| Compound | Space group | System | Theory | Remark | Result |
|---|---|---|---|---|---|
| SnSi2Ge3 | P3m1 | Al substituting for Si (site 2 of 2), 1 in 8 | PET-MAD-S 1.6 (machine-learned potential) | - | substitution energy -0.22 eV |
| BeBr2 | Ibam | neutral F interstitial, 30-atom cell | PBE+D3(BJ) | - | net spin moment of the cell 1 μB; largest spin moment on one atom 0.125 μB |
| ordered Sc<sub>0.6</sub>Al<sub>0.4</sub>N(010) surface | Immm, orthorhombic | 4.4 Å thick layer | PBE | - | ionization potential 3.79 eV |
| ordered Sb<sub>2</sub>Se<sub>0.5</sub>Te<sub>2.5</sub>(010) surface | C2/m, monoclinic | 6.3 Å thick layer | r²SCAN | - | work function 4.98 eV |
| Sc<sub>4</sub>In<sub>3</sub>N<sub>7</sub> | P-1, triclinic | substitutional O impurity at the N site (next to 3 In and 3 Sc), 1/14 substitution | SevenNet-l3i5 (machine-learned potential) | - | substitution energy -2.65 eV |
| HgZn<sub>5</sub>Te<sub>6</sub>(010) surface | Cm, monoclinic | 6.5 Å thick layer | PBEsol+D3 | doubtful: it includes the strain energy of another functional's geometry | surface energy 0.52 J/m² |
| TaTiHf<sub>4</sub>Nb<sub>2</sub>Si<sub>8</sub> | Cmmm, orthorhombic | - | PBEsol | - | volume 16.0 Å³ per atom |
| ordered Hf<sub>0.5</sub>Ti<sub>0.5</sub>O<sub>2</sub> | P2<sub>1</sub>, monoclinic | neutral vacant Hf site, 24-atom supercell | r²SCAN+rVV10 | - | net spin moment of the cell 4 μB; largest spin moment on one atom 0.733 μB |
| Ga<sub>3</sub>AlN<sub>3</sub>P(010) surface | Cm, monoclinic | 6.7 Å thick layer | HSE06 | - | computed band gap 2.67 eV |
| diantimony tritelluride (Sb<sub>2</sub>Te<sub>3</sub>) | Immm, orthorhombic | substitutional Bi impurity at the Te site (site 2 of 4), 8.33% Bi doping | PBE | - | density of states within about 0.4 eV of the Fermi level 0.608 states/eV per atom |
| ordered Hf<sub>0.5</sub>Zr<sub>0.5</sub>Se<sub>2</sub> | P-3m1, trigonal | substitutional S impurity at the Se site (site 4 of 4), 1/24 substitution | PBEsol | doubtful: it includes the strain energy of another functional's geometry | substitution energy -0.49 eV |
| ordered Ga<sub>0.2</sub>Al<sub>0.8</sub>As | Imm2, orthorhombic | - | HSE06@PBE | - | computed band gap 2.10 eV |